Computed values

## cesium manganese iodide (CsMnI3) [Pm-3m]
r²SCAN+rVV10 fit to orders, mean field results
mean-field Néel temperature by the fit to orders: 168 K

## ZnLiCsS2 [P4222]
r²SCAN+rVV10 results
density: 3.86 g/cm³
energy above competing phases: -50 meV/atom
cohesive energy: 3.41 eV/atom

## TaNI [Pmmn]
r²SCAN+rVV10 results
volume: 21.8 Å³ per atom

## MnYCsSe3 [Cmcm]
DFT-HSE06 results
calculated band gap: 3.00 eV

## KYPdSn [F-43m]
DFT-r2SCAN results
net moment: 0.00 μB per atom

## OsSr2O5 [C2/m]
DFT-r2SCAN results
largest atomic moment: 0.76 μB
magnetisation: 0.00 T
lead of parallel spins over the best other order: -98 meV per magnetic atom

## MgBa2Sb2 [Ibam]
r²SCAN+rVV10 results
volume: 37.4 Å³ per atom

## La2TiVO6 [C2/m]
r²SCAN+U results
energy of formation: -3.45 eV per atom

## Mn5Li2F12 [C2/m]
DFT-PBE results
largest atomic moment: 4.21 μB
magnetisation: 0.70 T
lead of parallel spins over the best other order: -28 meV per magnetic atom

## zircon-type scandium arsenate [I41/amd]
DFT-PBE results
net moment: 0.00 μB per atom

## zircon-type bismuth vanadate, temperature: 1200
PET-MAD corrected by r²SCAN, by classical dynamics results
mean linear thermal expansion from 300 K to 1200 K in dynamics under a potential corrected by DFT: 10.3 10⁻⁶/K

## WTeO5 [P21]
DFT-r2SCAN results
density: 5.97 g/cm³
energy above competing phases: 24 meV/atom
cohesive energy: 5.24 eV/atom